DFT results

Calculations on SiH$_2$OCH(CH$_3$)$_2$ adsorbate on the silicon-terminated (111) face of TiSi$_2$ in the C54 structure with rev-vdW-DF2 yield an intra-adsorbate Si–H bond length of 1.51 Å.